{"compound": "Ca4MgTe5", "space_group": "R-3m", "method": "PBEsol", "atomic volume [Å3/atom]": 30.0}
{"compound": "Ti₄LiCu", "space_group": "Cmmm, #65", "method": "r²SCAN", "lattice parameter a [Å]": 4.124, "lattice constant b [Å]": 11.01, "c lattice constant [Å]": 4.150, "mass per unit volume [g/cm^3]": 4.618, "⟨dNN⟩ [Å]": 2.746, "avg. distance from Li to its 12 NNs [Å]": 2.812}
{"compound": "Ga₄S₄TeSe", "space_group": "Imm2, #44", "system": "constrained to the Al₄S₄TeSe lattice", "method": "r²SCAN", "remark": "without LO-TO splitting", "highest Γ-point phonon frequency [1/cm]": 394}
{"compound": "AgZn₂AlS₄", "space_group": "I4̄2m, #121", "system": "constrained to the NaZn₂AlS₄ lattice", "method": "PBEsol", "static dielectric constant": 9.5}
{"compound": "AgCuGa₂O₄", "space_group": "P6̄m2, #187", "system": "at p = 4.5 GPa", "method": "MACE-MPA-0 (machine-learned potential)", "remark": "without LO-TO splitting", "highest Γ-point phonon frequency [1/cm]": 687}
{"compound": "Cs2PbCl2At2", "space_group": "I4/mmm", "system": "+1% uniaxial strain along [110]", "method": "LDA", "theoretical minimum vertical band gap [eV]": 1.831}
{"compound": "Fe₄PtNi", "space_group": "Cmmm, #65", "method": "r²SCAN", "bulk modulus K [GPa]": 186}
{"compound": "CaAl₂Te₄", "space_group": "Cccm, #66", "method": "PBEsol", "elastic Debye temperature θD [K]": 199.5}